Calculated properties

Within HISS, tin incorporated on the hafnium sublattice in monoclinic hafnia [P21/c, monoclinic] (total magnetization (μB): 0 for q = 0, 1 for q = -1) (remark: one charge is never the lowest (negative U)) is found to have a mass-weighted displacement ΔQ between the charge states (0/-1) of 2.22 amu^½ Å and a largest displacement of an atom between the charge states (0/-1) of 0.22 Å. Interstitial W in 4H-SiC [P63mc] (net spin 0 μB at charge +2 and 1 μB at charge +1) was studied in DD-r2SCAN, where its mass-weighted displacement ΔQ between the charge states (+2/+1) equals 2.45 amu^½ Å and its largest displacement of an atom between the charge states (+2/+1) equals 0.29 Å. Interstitial gold in β-silicon nitride (total magnetization (μB): 1 for q = -2, 0 for q = -3) was studied in DD-r2SCAN (remark: one charge is never the lowest (negative U)), where its mass-weighted displacement ΔQ between the charge states (-2/-3) equals 1.42 amu^½ Å and its largest displacement of an atom between the charge states (-2/-3) equals 0.13 Å. Within HSE06 hybrid DFT, interstitial potassium in quartz (silicon dioxide) [P3221, trigonal] (spin state with total moment 1 μB for defect charge 0 and 0 μB for defect charge -1, metastable form of the defect at charge -1) (remark: one charge is never the lowest (negative U)) is found to have a mass-weighted displacement ΔQ between the charge states (0/-1) of 3.04 amu^½ Å and a largest displacement of an atom between the charge states (0/-1) of 0.36 Å.